Calculated properties

crystal & case & functional & remark & core-level Zr 3d5/2 binding-energy shift (relative to Zr bonded to 4 N in gaseous Zr(NMe2)4) [eV] \\
\hline
OH-terminated m-ZrO2(-111) (4.5 bridging OH nm⁻²) & Zr atom (in C6H18N3O3Zr; bonded to 3 N, and to 2 O of the surface) of the adsorbed product of the step O-Zr(NMe2)3* + O3 → O-Zr(NMe2)2(NMeCH2-OOOH)* (earlier: Zr(NMe2)4 binds at O-H and loses NMe2 as HNMe2), 0.75 nm⁻² coverage & PBEsol ΔSCF on r2SCAN+rVV10 geometries & not checked against measurements; the product may have lower forms; less sure for a transition metal in a compound & 0.19 \\